DFT (LDA) predicts that the (10-10) surface of Ca5ZnPb3 (space group P63/mcm) (8.1 Å film) (remark: doubtful: it includes the strain energy of another functional's geometry) has a surface energy of 0.9 J/m2.

DFT (PBEsol) predicts that the Cu₂Se₃Te (010) surface (space group Cc) (11.4 Å film) has a surface energy of 0.2 J/m2.

DFT (PBEsol) predicts that the CFe₂Si₂Tb₂ (010) surface (space group C2/m) (3.9 Å film) has a surface energy of 2.3 J/m2.

PET-OMAD-S (machine-learned potential) predicts that the Rh₄Sc₅Sn (110) surface (space group P4/mmm) (4.4 Å film) has a surface energy of 1.4 J/m2.

DFT (r2SCAN) gives the (010) surface of TiTaPtAl3 (space group Amm2) (11.6 Å film) a surface energy of 2.0 J/m2.

DFT (PBEsol) gives the IrLaSn₃ (100) surface (space group I4mm) (7.1 Å film) a surface energy of 0.9 J/m2.

hybrid DFT (HSE06) predicts that the CuFePd₂ (100) surface (space group I4/mmm) (9.7 Å film) (remark: doubtful: it includes the strain energy of another functional's geometry) has a surface energy of 1.5 J/m2.

r2SCAN+rVV10 predicts that the Co₄Pt₅Zn (110) surface (space group P4/mmm) (3.8 Å film) (remark: doubtful: it includes the strain energy of another functional's geometry) has a surface energy of 2.4 J/m2.

mBEEF gives the I₄In₂Sr (100) surface (space group C2/m) (12.2 Å film) (remark: doubtful: it includes the strain energy of another functional's geometry) a surface energy of 0.0 J/m2.

DFT (PBEsol) gives the HgMg₂S₄Zn (112̄0) surface (space group P3m1) (6.0 Å film) a surface energy of 0.5 J/m2.

hybrid DFT (HSE06) gives the In₃La₃NiPt₂ (101̄0) surface (space group P6̄2m) (13.1 Å film) (remark: doubtful: it includes the strain energy of another functional's geometry) a surface energy of 1.2 J/m2.

MEAM (force field) predicts that the Ni₂Pd (100) surface (space group Immm) (5.2 Å film) has a surface energy of 1.8 J/m2.

vdW-DF3-opt2 predicts that the AgGeNiSr (100) surface (space group P4/nmm) (4.0 Å film) (remark: doubtful: it includes the strain energy of another functional's geometry) has a surface energy of 1.0 J/m2.

DFT (LDA) gives the Cu₃Ir₂ (101̄1) surface (space group R3̄m) (4.6 Å film) (remark: doubtful: it includes the strain energy of another functional's geometry) a surface energy of 3.0 J/m2.

hybrid DFT (HSE06) gives the LuO₂Rb (112̄0) surface (space group P6₃/mmc) (8.5 Å film) a surface energy of 0.9 J/m2.

r2SCAN+SOC predicts that the F₆K₃La (010) surface (space group C2/m) (13.3 Å film) (remark: doubtful: it includes the strain energy of another functional's geometry) has a surface energy of 0.2 J/m2.